- GeScTe(100) surface (P4/nmm), film thickness 17.2 Å: r2SCAN meta-GGA mean distance to the nearest neighbour 2.802 Å, distance between the film's outermost nuclei 16.25 Å, shortest distance between two atoms 2.514 Å
- Co₂Ti₂Y(100) surface (I4/mmm), film thickness 8.2 Å: HSE06 hybrid DFT density of states within about 0.2 eV of the Fermi level 0.727 states/eV per atom